When C4H9PO4S in Pc (+3% uniaxial strain along [001]) is calculated with HSE06+D3(BJ), the calculated E<sub>g</sub> is 5.40 eV.